First-principles data

* Ta2FeB2 in P4/mbm: GGA-PBE highest spin moment of any atom 1.650 μ_B
* ilmenite-type MnSnO3 in R-3, -3% biaxial strain in the (0001) plane: LDA+U highest spin moment of any atom 4.598 μ_B
* tetragonal Al2CoCu in P4/mmm, No. 123, P = 6 GPa: GGA-PBEsol (remark: doubtful) highest spin moment of any atom 0.237 μ_B
* orthorhombic CoKO3Y in Imm2, No. 44: HSE highest spin moment of any atom 0.902 μ_B
* trigonal CoCuF6Mn in P-31c, No. 163: r²SCAN highest spin moment of any atom 4.520 μ_B
* TiCu3O4 in P2/m, at 1.5 GPa: r²SCAN highest spin moment of any atom 0.617 μ_B
* Hf3Co3Ge2Si in P21/m: GGA-PBE highest spin moment of any atom 0.100 μ_B
* cubic Ba2FeLaO6 in Fm-3m, No. 225: GGA-PBE highest spin moment of any atom 2.340 μ_B
* tetragonal Fe2MgO8Sb2Sr2 in I4/mmm, No. 139: r2SCAN+rVV10 highest spin moment of any atom 2.800 μ_B
* orthorhombic chromium dioxide (CrO2) in Pnma, No. 62, ferromagnetic (010) sheets with alternating magnetization: GGA-PBE highest spin moment of any atom 1.778 μ_B
* monoclinic Co2Na2O6Se in C2/m, No. 12: r²SCAN highest spin moment of any atom 2.660 μ_B
* orthorhombic silver ferrite (AgFeO2) in Cmcm, No. 63, ε = +3% along [100], all other strain components zero: HSE03 highest spin moment of any atom 4.067 μ_B